Simulation summary

When the (100) ZrCoSi surface (space group Pnma) (t_film = 6.4 Å) is calculated with PBEsol, the work function is 4.64 eV.